compound	space group	functional	E<sub>form</sub> [eV atom⁻¹]
Sc<sub>2</sub>FeCo<sub>2</sub>	Immm	r²SCAN	-0.19